Calculated properties

When CrPt$_9$Cu$_2$ (space group No. 123) is calculated with r²SCAN (remark: doubtful), the bulk modulus is 241 GPa. We ran PET-OMat-S (machine-learned potential) on RuIrNi$_3$Al$_5$ (space group No. 99) and found that its shear modulus (Hill average) is 93.05 GPa, its Young's modulus (Hill average) is 237.7 GPa, its elastic constant C11 is 268.2 GPa, its elastic constant C12 is 129.1 GPa, its elastic constant C13 is 135.6 GPa and its elastic constant C33 is 265.5 GPa. When Os$_2$PO$_5$ (space group No. 141) (uniaxially strained by -3% along [001], zero transverse strain) is calculated with r²SCAN, the mean distance to the nearest neighbour is 1.725 Å, the shortest distance from P to its first shell of neighbours is 1.524 Å and the longest distance from P to its first shell of neighbours is 1.524 Å. We ran HSE06+D3 on SiCl3 (space group R-3) and found that its theoretical band gap is 6.40 eV. We ran PBEsol+SOC on CaCrRh$_2$ (space group No. 123) (at 9 gigapascals) and found that its magnetic moment is 0.49 μB per atom. When zinc telluride (space group No. 136) is calculated with r²SCAN, the onset of strong absorption (10 per μm) is 2.928 eV, the reflectance at 589 nm is 27.61 %, the refractive index at 589 nm is 3.210, the extinction coefficient at 589 nm is 0.108, the refractive index at 193 nm is 1.615 and the extinction coefficient at 193 nm is 2.449. Experimentally, ZnTe (cubic, F-43m) has a refractive index of 2.7 (at 10600 nm). We ran rev-vdW-DF2 on C$_4$N$_4$O$_4$Si (space group No. 14) and found that its theoretical smallest direct gap is 5.717 eV. When IrPtRh4Ni2Al8 (space group Imm2) is calculated with SOGGA, the density of states within about 0.4 eV of the Fermi level is 0.453 states/eV per atom. We ran r²SCAN on Y$_8$C$_2$BiPb$_3$ (space group No. 38) (+0.8% isotropic strain within the (001) plane) and found that its density of states within about 0.4 eV of the Fermi level is 0.429 states/eV per atom, its energy relative to the unstrained cell is 1.700 meV/atom and its mean in-plane stress, positive in tension is 1.255 GPa. We ran PBEsol+DMFT on CrTi$_2$HfN$_4$ (space group No. 160) (at 6 gigapascals) and found that its largest lasting moment of a d shell in the paramagnet is 1.787 μB and its largest instantaneous moment of a d shell is 2.357 μB. When Pb$_6$GeSi$_5$ (space group No. 156) is calculated with PET-MAD-S 1.6 (machine-learned potential), the shear modulus (Hill average) is 17.59 GPa, the Young's modulus (Hill average) is 46.85 GPa, the elastic constant C11 is 69.59 GPa, the elastic constant C12 is 29.30 GPa, the elastic constant C13 is 36.75 GPa and the elastic constant C33 is 73.43 GPa. When ZrMoSi$_2$C$_4$ (space group No. 156) (P3m1 configuration, 40% heteroatomic pairs) is calculated with PBEsol+DMFT, the largest lasting moment of a d shell in the paramagnet is 0.302 μB, the largest instantaneous moment of a d shell is 1.779 μB and the mass enhancement of the quasiparticles is 1.222.